First-principles data

In experiments on unstrained LaRhSi2 (oC16 (CeNiSi2 type), Cmcm), the band gap is 0 eV (a metal, no gap). When LaRhSi2 (Cmcm) (uniaxial [010] strain of +1%) is calculated with DFT (r2SCAN), the calculated band gap is 0.00 eV. We ran MACE-MPA-0 (machine-learned potential) on SnGe11Si2 (R3m) and found that its bulk modulus is 70 GPa. We ran DFT (r2SCAN) on hexagonal zirconium(II) oxide (P-62m) (biaxially strained by +1% in the (0001) plane) and found that its lattice constant a is 5.339 Å, its lattice constant c is 3.172 Å, its density is 6.822 g/cm³, its mean distance to the nearest neighbour is 2.195 Å, its shortest distance from O to its first shell of neighbours is 2.158 Å and its longest distance from O to its first shell of neighbours is 2.270 Å. We ran DFT-PBEsol on CoPd2 (Immm) (+2.25% biaxial strain in the (001) plane) and found that its lattice constant a is 2.740 Å, its lattice constant b is 3.785 Å, its lattice constant c is 7.931 Å, its density is 10.97 g/cm³, its mean distance to the nearest neighbour is 2.621 Å and its shortest distance from Co to its first shell of neighbours is 2.666 Å.